Pd₂Ge (space group No. 139) | r2SCAN+SOC | ΔHf: -0.44 eV/atom